DFT results

crystal, symmetry, functional, result
Ir₃La₄, "I4̄3d, No. 220", DFT (r2SCAN), bare plasma frequency ω_pl 2.64 eV; Fermi velocity v_F (rms) 3.09 ×10⁵ m/s; interconnect figure of merit ρλ 24.9 ×10⁻¹⁶ Ω m²
ZrNiAu, I4mm, DFT (r2SCAN), 4d-projected local density of states at the Fermi level per eV per zirconium atom 0.51; 3d-projected local density of states at the Fermi level per eV per nickel atom 0.26; 5d-projected local density of states at the Fermi level per eV per gold atom 0.040
Sn₆Au₄K, "Fddd, No. 70", DFT (r2SCAN), "absorption cross section per particle volume (C_abs/V) for a small sphere immersed in water, 400 to 700 nm 14 μm²/μm³; absorption cross section per particle volume (C_abs/V) for a small sphere immersed in water, 700 to 1350 nm 3.8 μm²/μm³"
U₃Tl₃LiS₈, "R3̄m, No. 166", r²SCAN+rVV10, E(VB) − E(VB−1) in the spin channel of the valence-band maximum 0.00 eV
Sn₃CuPd₄La₂, "P4̄m2, No. 115", DFT (r2SCAN), average QTAIM charge of La 1.62 e; average QTAIM charge of Pd -0.88 e; average QTAIM charge of Cu -0.06 e; average QTAIM charge of Sn 0.12 e
ZnHfSi, "Pnma, No. 62", DFT (r2SCAN), average atomic basin volume of hafnium from Bader analysis 14.6 Å^3; average atomic basin volume of zinc from Bader analysis 14.1 Å^3; average atomic basin volume of silicon from Bader analysis 18.8 Å^3
Pu₂PaRb₂S₆, "C2/m, No. 12", r²SCAN+rVV10, occupation n_5f per Pu atom 5.3; Pu 5f-band center vs. VBM (occupied states) -1.31 eV; occupation n_3p per S atom 4.6; S 3p-band center vs. VBM (occupied states) -3.49 eV
NpAuCl₆, "P1̄, No. 2", r²SCAN+rVV10, electron DOS mass m_de 17 m_e; effective density of states at the conduction band edge at 300 K 1.7e+21 per cm³; splitting between the lowest CB and the next like-spin CB 0.18 eV; hole effective mass 6.3 m_e; valence band DOS mass 7.5 m_e; effective density of states in the valence band at 300 K 5.2e+20 per cm³
C₁₅H₁₃HgNOS₂, "Cc, No. 9", r²SCAN+rVV10, occupation n_2p per C atom 2.8; C 2p-band center vs. VBM (occupied states) -5.23 eV; occupation n_2p per O atom 4.6; O 2p-band center vs. VBM (occupied states) -3.38 eV; occupation n_3p per S atom 4.1; S 3p-band center vs. VBM (occupied states) -2.88 eV
Ag₂YF₆, "Immm, No. 71", DFT (r2SCAN), 4d-projected local density of states at the Fermi level per eV per silver atom 0.67; 4d-projected local density of states at the Fermi level per eV per yttrium atom 0.010; 2p-projected local density of states at the Fermi level per eV per fluorine atom 0.088
CuCr2WO8, Cmmm, r²SCAN+U, E_form -1.86 eV per atom
SnAlSc₄N, "Cmcm, No. 63", DFT (r2SCAN), 3d-projected local density of states at the Fermi level per eV per scandium atom 0.12; 3p-projected local density of states at the Fermi level per eV per aluminum atom 0.043; 5s-projected local density of states at the Fermi level per eV per tin atom 0.001; 5p-projected local density of states at the Fermi level per eV per tin atom 0.013; 2p-projected local density of states at the Fermi level per eV per nitrogen atom 0.002